Simulation summary

Within r²SCAN, the aluminum molybdenum oxide AlMo₃O₆ in P-62m is found to have a mean atomic volume of 10.7 Å³/atom. Within DFT-LDA, the Pd-Tl compound Pd₃Tl in P6₃/mmc is found to have an E_f of -0.22 eV/atom. the nickel scandium selenide NiScSe in P3 was studied in r2SCAN+rVV10 (remark: the magnetic order is undecided), where its net magnetization equals 0.15 μB per atom. Within r²SCAN, the tungsten germanide W₇Ge₃ in P4/mmm is found to have a net magnetization of 0.00 μB per atom. the sodium ruthenium fluoride Na₂RuF₆ in P4₂/mnm was studied in r²SCAN, where its G equals 17 GPa and its elastic modulus (E) equals 44 GPa. Within r²SCAN, the niobium vanadium oxide Nb₁₂VO₁₂ in Im-3m (remark: the magnetic order is undecided) is found to have a net magnetization of 0.00 μB per atom. Within r2SCAN+rVV10, the bismuth indium telluride BiIn₃Te₆ in Pnma is found to have an E_f of -0.35 eV/atom. manganese(II) oxide in P6₃/mmc was studied in HSE, where its mean altermagnetic spin-splitting energy calculated with the HSE06 hybrid functional equals 0.025 eV. LiMgMn₃Si₈B₄₈ in Pm was studied in r²SCAN, where its min(E_non-FM) − EFM equals 6 meV per magnetic atom. A (221)-oriented surface of Li-Mn-Ga compound LiMn₂Ga in Fm-3m was studied in r²SCAN, where its E_vac − EF equals 3.62 eV. the lanthanum aluminum oxide LaAl₂₅O₃₈ in P-6m2 was studied in HSE, where its calculated min. direct gap equals 1.70 eV, its ρ_calc equals 4.01 g cm⁻³ and its decomposition energy (negative if stable) equals 82 meV atom⁻¹. A (301)-oriented surface of tin germanide Sn₂Ge in C2/m was studied in r²SCAN, where its surface energy equals 0.84 J/m^2. Within r²SCAN, ZnGeC in R-3m is found to have a mean atomic volume of 15.1 Å³/atom. CrZrSe₃F in P-1 was studied in r2SCAN+rVV10, where its mean atomic volume equals 21.0 Å³/atom. Within r2SCAN+rVV10, the Pd-Bi compound Pd₃Bi in Pm-3m is found to have a net magnetization of 0.00 μB per atom. Sc4Co3B4 in P6/mmm was studied in r²SCAN, where its E_f equals -0.51 eV/atom. the manganese vanadium sulfide Mn₂VS₄ in I4/mmm was studied in r2SCAN+rVV10, where its E_f equals -0.98 eV/atom. the zinc iron scandium oxide Zn₂FeScO₅ in Pbam was studied in r2SCAN+U, where its largest atomic magnetic moment equals 3.84 Bohr magnetons, its μ0M equals 0.00 T and its min(E_non-FM) − EFM equals -149 meV per magnetic atom. TiP₃N₆ in C2 was studied in r2SCAN+rVV10, where its largest atomic magnetic moment equals 0.65 Bohr magnetons, its μ0M equals 0.11 T and its min(E_non-FM) − EFM equals 2 meV per magnetic atom. the silver platinum molybdenum telluride Ag₂PtMoTe₆ in P-6 was studied in r2SCAN+rVV10, where its E_f equals -0.18 eV/atom. the magnesium vanadium selenide MgVSe₂ in Pmma was studied in r2SCAN+rVV10, where its largest atomic magnetic moment equals 2.43 Bohr magnetons, its μ0M equals 0.00 T and its min(E_non-FM) − EFM equals -177 meV per magnetic atom. Within HSE, the palladium titanium oxide Pd₃TiO₅ in Cmmm is found to have a calculated min. direct gap of 1.32 eV, a bandgap calculated with spin–orbit coupling (SOC) of 1.08 eV, a ρ_calc of 6.95 g cm⁻³ and a decomposition energy (negative if stable) of 134 meV atom⁻¹. the titanium tantalum oxide TiTa₂O₆ in C2/m was studied in r2SCAN+U, where its G equals 99 GPa and its elastic modulus (E) equals 261 GPa. A (11-1)-oriented surface of Ti-Mn-Al compound Ti₂Mn₃Al in C2/m was studied in r²SCAN, where its surface energy equals 1.98 J/m^2. Within r2SCAN+rVV10, the yttrium zirconium telluride YZr₂Te₃ in Imm2 is found to have a mean atomic volume of 25.6 Å³/atom. the zinc zirconium sulfide Zn₃ZrS₅ in Pnma was studied in r2SCAN+rVV10, where its mean atomic volume equals 20.3 Å³/atom. Within r²SCAN, the titanium sulfide Ti₁₁S₂ in C2/m is found to have a largest atomic magnetic moment of 1.06 Bohr magnetons, a μ0M of 0.00 T, an absolute spin polarisation at the Fermi level of 0.00 % and a min(E_non-FM) − EFM of -56 meV per magnetic atom. the nickel molybdenum oxide Ni₂MoO₅ in P-1 was studied in r2SCAN+U, where its ρ_calc equals 5.62 g cm⁻³ and its decomposition energy (negative if stable) equals 110 meV atom⁻¹. Within r2SCAN+rVV10, the cobalt aluminum telluride Co₅Al₂Te₃ in P4/nmm is found to have a calculated band-gap energy of 0.00 eV. SnIrTeSe6 in P-31c was studied in r2SCAN+rVV10, where its largest atomic magnetic moment equals 0.17 Bohr magnetons, its μ0M equals 0.00 T, its absolute spin polarisation at the Fermi level equals 0.00 % and its min(E_non-FM) − EFM equals -7 meV per magnetic atom. Within r²SCAN, LiAl2PN4 in I-42m is found to have a calculated band-gap energy of 3.67 eV. ScSiBi4 in Cmcm was studied in r2SCAN+rVV10, where its ρ_calc equals 8.48 g cm⁻³, its decomposition energy (negative if stable) equals 138 meV atom⁻¹, its cohesive energy equals 3.36 eV/atom and its electronic DOS g(EF) equals 0.51 per eV per atom.